{"compound": "bromine", "space_group": "I4/mmm", "method": "r2SCAN+D3(BJ)", "remark": "doubtful", "structural energy difference relative to the Cmce form [meV/atom]": 212.7}
{"compound": "Fe4PdPtB4", "space_group": "P4/m", "system": "spins alternating (001) planes", "method": "GGA-PBEsol", "V/N [Å³ per atom]": 9.5}
{"compound": "Cd₂ZnS₃", "space_group": "P3m1", "method": "Stillinger-Weber (force field)", "V/N [Å³ per atom]": 23.0}
{"compound": "5H-BaCrO₃", "method": "OFR2", "remark": "not the ground state; doubtful: it includes the strain energy of another functional's geometry", "ΔEf [eV atom⁻¹]": -2.50}
{"compound": "BaLuTe₂Cl", "space_group": "P4/mmm", "method": "HSE", "bulk modulus B [GPa]": 42}
{"compound": "LaH₂Cl", "space_group": "R3̄m", "method": "rev-vdW-DF2", "elastic stiffness coefficient c13 [GPa]": 10.15, "elastic stiffness coefficient c33 [GPa]": 33.75, "elastic stiffness coefficient c44 [GPa]": 9.17, "Voigt-Reuss-Hill Poisson ratio ν_VRH": 0.251}
{"compound": "CrFe3Se4", "space_group": "P-43m", "method": "r2SCAN+SOC", "remark": "doubtful", "density of states within about 0.2 eV of the Fermi energy [states/eV per atom]": 0.846, "maximum local spin moment [μ_B]": 3.212, "largest orbital moment magnitude on any atom [μ_B]": 0.088}
{"compound": "In₇AlSb₈", "space_group": "Pmm2", "system": "under uniaxial strain of -4.5% in the [001] direction", "method": "r²SCAN", "remark": "doubtful: the cells may differ in a second way, such as a distortion that only some of them made, so their differences needn't come from the stated change", "average strain perpendicular to the loading direction [%]": 1.795}